| Formula | Functional | Barrier height for electrons going from Al0.625In0.375As to InP0.8125As0.1875 [eV] | Barrier height for holes going from Al0.625In0.375As to InP0.8125As0.1875 [eV] | Calculated bandgap of Al0.625In0.375As [eV] | Calculated bandgap of InP0.8125As0.1875 [eV] |
|---|---|---|---|---|---|
| Al$_{0.625}$In$_{0.375}$As/InP$_{0.8125}$As$_{0.1875}$, (001) orientation, at the in-plane lattice constant of InP | HSE06 + spin-orbit coupling | -0.484 | 0.040 | 1.611 | 1.166 |